Simulation summary

## amorphous InGaZnO$_4$ cooled from the melt at 270 K/ps, O atom (bonded to 3 Ga; 2.89 Å from the defect) at an O vacancy with one H 3.6 Å away (charge -1; as H on metal; the missing O was bonded to 2 In and 1 Ga; the metals nearest to the vacant site are Zn at 1.5 Å, In at 1.9 Å, Zn at 2.1 Å, Zn at 2.6 Å and Ga at 3.0 Å)
HSE06 on r2SCAN geometries results
remark: such values missed their lab check; a learned potential made the glass; metals trap two of the electrons, and in HSE06 such forms are almost never as stable as charge +1; includes a lasting rearrangement of the glass; the sign means little, as η is near 1
¹⁷O quadrupole coupling constant (C_Q): -4.11 MHz

## gallium zinc oxide (amorphous, 2 Ga per 1 Zn), O atom (bonded to 3 Ga at 1.81 to 1.88 Å), undefected host, quenched structure no. 4
r2SCAN with semicore states results
remark: such values missed their lab check; a learned potential made the glass
¹⁷O quadrupole coupling constant (C_Q): 5.06 MHz

## gallium zinc oxide (amorphous, 1 Ga per 1 Zn), O atom (bonded to 1 Ga and 3 Zn at 1.90 to 2.03 Å), undefected host, quenched structure no. 7
LAK on r2SCAN geometries results
remark: such values missed their lab check; a learned potential made the glass
¹⁷O quadrupole coupling constant (C_Q): -2.51 MHz

## indium gallium oxide (amorphous, 2 In per 1 Ga), O atom (neighbours Ga at 1.85 Å (which has 4 O), In at 2.19 Å (5 O), In at 2.20 Å (6 O), In at 2.39 Å (6 O); 2.52 Å from the defect) at an O vacancy (charge +2; the missing O was bonded to 3 In; nearest metals In at 1.8 Å, In at 2.1 Å, In at 2.5 Å, In at 3.3 Å and Ga at 3.3 Å)
HSE06 on r2SCAN geometries results
remark: such values missed their lab check; a learned potential made the glass; includes a lasting rearrangement of the glass; the sign means little, as η is near 1
¹⁷O quadrupole coupling constant (C_Q): -2.88 MHz
EFG tensor asymmetry: 0.91

## a-InGaZnO (In:Ga:Zn = 2:1:3), O atom (bonded to 3 In and 1 Zn at 2.01 to 2.27 Å), undefected host, quenched structure no. 6
r2SCAN with semicore states results
remark: such values missed their lab check; a learned potential made the glass
¹⁷O quadrupole coupling constant (C_Q): 2.61 MHz

## indium zinc oxide (amorphous, 5 In per 1 Zn), O atom (bonded to 1 In and 2 Zn; 3.80 Å from the defect) at an O vacancy holding one H (charge -1; as H on metal; the missing O was bonded to 4 In; nearest metals In at 1.9 Å, In at 2.0 Å, In at 2.3 Å, In at 2.9 Å and Zn at 3.7 Å)
DFT (r2SCAN) results
remark: such values missed their lab check; a learned potential made the glass; it may ionize in a larger cell; metals trap two of the electrons, and in HSE06 such forms are almost never as stable as charge +1; the sign means little, as η is near 1
¹⁷O quadrupole coupling constant (C_Q): -3.36 MHz
EFG tensor asymmetry: 0.96

## gallium zinc oxide (amorphous, 5 Ga per 1 Zn), O atom (bonded to 3 Ga; 2.50 Å from the defect) (the higher in coupling of 2 such) at an O vacancy holding two H (charge +2; as one H on metal and a hydroxyl; the missing O was bonded to 3 Ga; nearest metals Ga at 1.8 Å, Ga at 2.0 Å, Ga at 2.2 Å, Ga at 3.1 Å and Zn at 3.6 Å)
LAK on r2SCAN geometries results
remark: such values missed their lab check; a learned potential made the glass
¹⁷O quadrupole coupling constant (C_Q): 3.99 MHz

## a-InGaZnO (In:Ga:Zn = 1:1:2), O atom (bonded to 1 Ga and 2 Zn at 1.80 to 1.93 Å), undefected host, quenched structure no. 7
r2SCAN with semicore states results
remark: such values missed their lab check; a learned potential made the glass
¹⁷O quadrupole coupling constant (C_Q): -4.46 MHz

## a-InGaZnO (In:Ga:Zn = 5:1:6), O atom (bonded to 2 In, 1 Ga and 1 Zn; 3.04 Å from the defect) at interstitial H (charge -1; as H on metal; nearest metals In at 1.9 Å, In at 2.1 Å, Zn at 2.7 Å, Zn at 2.9 Å and In at 3.1 Å)
DFT (r2SCAN) results
remark: such values missed their lab check; a learned potential made the glass; usually not the lowest form at this charge
¹⁷O quadrupole coupling constant (C_Q): -2.21 MHz
EFG tensor asymmetry: 0.60

## indium gallium oxide (amorphous, 1 In per 2 Ga), O atom (bonded to 2 In and 1 Ga; 3.69 Å from the defect) at interstitial H (charge -1; as a hydroxyl; nearest metals Ga at 2.3 Å, Ga at 2.5 Å, Ga at 2.5 Å, Ga at 2.6 Å and In at 3.0 Å)
DFT (r2SCAN) results
remark: such values missed their lab check; a learned potential made the glass; metals trap two of the electrons, and in HSE06 such forms are almost never as stable as charge +1; includes a lasting rearrangement of the glass
¹⁷O quadrupole coupling constant (C_Q): 5.13 MHz
EFG tensor asymmetry: 0.25

## amorphous In-Ga-Zn oxide (In:Ga:Zn = 2:1:1), O atom (bonded to 2 Ga and 1 Zn; 3.43 Å from the defect) at interstitial H (charge +1; as a hydroxyl; nearest metals Ga at 2.4 Å, Ga at 2.6 Å, Ga at 2.8 Å, In at 3.1 Å and Zn at 3.1 Å)
DFT (r2SCAN) results
remark: such values missed their lab check; a learned potential made the glass
¹⁷O quadrupole coupling constant (C_Q): -4.65 MHz
EFG tensor asymmetry: 0.29

## gallium zinc oxide (amorphous, 1 Ga per 5 Zn), O atom (bonded to 1 Ga and 3 Zn; 2.98 Å from the defect) at an O vacancy (charge 0; the missing O was bonded to 4 Zn; nearest metals Zn at 1.6 Å, Zn at 1.7 Å, Zn at 1.9 Å, Zn at 2.4 Å and Zn at 3.1 Å)
DFT (r2SCAN) results
remark: such values missed their lab check; a learned potential made the glass; the sign means little, as η is near 1
¹⁷O quadrupole coupling constant (C_Q): 2.91 MHz
EFG tensor asymmetry: 0.90

## indium gallium oxide (amorphous, 1 In per 1 Ga), O atom (bonded to 1 In and 3 Ga at 1.97 to 2.16 Å), undefected host, quenched structure no. 5
LAK on r2SCAN geometries results
remark: such values missed their lab check; a learned potential made the glass
¹⁷O quadrupole coupling constant (C_Q): 1.63 MHz

## a-InGaZnO (In:Ga:Zn = 1:3:6), O atom (bonded to 1 In and 2 Ga; 3.27 Å from the defect) at an O vacancy (charge 0; the missing O was bonded to 1 Ga and 3 Zn; nearest metals Zn at 1.7 Å, Zn at 1.7 Å, Zn at 1.9 Å, Ga at 2.1 Å and Ga at 3.3 Å)
LAK on r2SCAN geometries results
remark: such values missed their lab check; a learned potential made the glass
¹⁷O quadrupole coupling constant (C_Q): 4.06 MHz

## amorphous In-Ga-Zn oxide (In:Ga:Zn = 1:1:4), O atom (bonded to 1 Ga and 3 Zn at 1.88 to 2.40 Å), defect-free, quenched sample 5
r2SCAN with semicore states results
remark: such values missed their lab check; a learned potential made the glass
¹⁷O quadrupole coupling constant (C_Q): 3.69 MHz

## amorphous Ga$_2$O$_3$, O atom (bonded to 3 Ga at 1.85 to 1.89 Å) (the lower in coupling of 2 such), undefected host, quenched structure no. 7
LAK on r2SCAN geometries results
remark: such values missed their lab check; a learned potential made the glass
¹⁷O quadrupole coupling constant (C_Q): 5.15 MHz

## indium zinc oxide (amorphous, 1 In per 5 Zn), O atom (bonded to 4 Zn; 3.89 Å from the defect) at an O vacancy (charge 0; the missing O was bonded to 2 In and 2 Zn; nearest metals Zn at 1.7 Å, In at 1.9 Å, In at 2.3 Å, Zn at 2.3 Å and Zn at 2.9 Å)
HSE06 on r2SCAN geometries results
remark: such values missed their lab check; a learned potential made the glass; it may ionize in a larger cell
¹⁷O quadrupole coupling constant (C_Q): -2.09 MHz

## indium gallium oxide (amorphous, 3 In per 1 Ga), O atom (bonded to 3 In and 1 Ga at 1.89 to 2.28 Å), undefected host, quenched structure no. 6
r2SCAN with semicore states results
remark: such values missed their lab check; a learned potential made the glass
¹⁷O quadrupole coupling constant (C_Q): 1.60 MHz

## amorphous In-Ga-Zn oxide (In:Ga:Zn = 5:1:3), O atom (bonded to 2 In and 2 Zn; 2.80 Å from the defect) at an O vacancy (charge +2; the missing O was bonded to 2 In and 2 Zn; nearest metals In at 2.1 Å, Zn at 2.4 Å, In at 2.5 Å, Zn at 2.7 Å and Zn at 2.9 Å)
HSE06 on r2SCAN geometries results
remark: such values missed their lab check; a learned potential made the glass; includes a lasting rearrangement of the glass
¹⁷O quadrupole coupling constant (C_Q): 2.47 MHz

## indium zinc oxide (amorphous, 1 In per 3 Zn), O atom (bonded to 1 In and 3 Zn; 2.41 Å from the defect) at an O vacancy with one H 3.2 Å away (charge -1; as H on metal; the missing O was bonded to 4 Zn; the metals nearest to the vacant site are Zn at 1.5 Å, Zn at 1.6 Å, Zn at 2.0 Å, Zn at 2.7 Å and Zn at 3.2 Å)
DFT (r2SCAN) results
remark: such values missed their lab check; a learned potential made the glass; it may ionize in a larger cell; metals trap two of the electrons, and in HSE06 such forms are almost never as stable as charge +1
¹⁷O quadrupole coupling constant (C_Q): -2.12 MHz
EFG tensor asymmetry: 0.63

## a-InGaZnO (In:Ga:Zn = 4:1:1), O atom (bonded to 1 In, 1 Ga and 1 Zn at 1.83 to 2.12 Å), undefected host, quenched structure no. 7
r2SCAN with semicore states results
remark: such values missed their lab check; a learned potential made the glass
¹⁷O quadrupole coupling constant (C_Q): 2.96 MHz

## a-InGaZnO (In:Ga:Zn = 10:1:1), O atom (bonded to 3 In at 2.06 to 2.24 Å), undefected host, quenched structure no. 6
LAK on r2SCAN geometries results
remark: such values missed their lab check; a learned potential made the glass
¹⁷O quadrupole coupling constant (C_Q): -3.51 MHz

## a-InGaZnO (In:Ga:Zn = 3:1:2), O atom (bonded to 1 In and 2 Ga; 3.64 Å from the defect) at interstitial H (charge -1; as H on metal; nearest metals Zn at 1.6 Å, Zn at 1.8 Å, Zn at 3.0 Å, Zn at 3.6 Å and Ga at 3.7 Å)
HSE06 on r2SCAN geometries results
remark: such values missed their lab check; a learned potential made the glass; usually not the lowest form at this charge; includes a lasting rearrangement of the glass
¹⁷O quadrupole coupling constant (C_Q): 5.82 MHz

## amorphous In-Ga-Zn oxide (In:Ga:Zn = 3:2:1), O atom (bonded to 1 In, 2 Ga and 1 Zn; to 1 In, 1 Ga and 1 Zn without the defect; 2.75 Å from the defect) at interstitial H (charge -1; as H on metal; nearest metals In at 1.8 Å, In at 2.2 Å, Ga at 3.0 Å, Zn at 3.6 Å and In at 3.7 Å)
DFT (r2SCAN) results
remark: such values missed their lab check; a learned potential made the glass; usually not the lowest form at this charge; includes a lasting rearrangement of the glass
¹⁷O quadrupole coupling constant (C_Q): 3.33 MHz
EFG tensor asymmetry: 0.30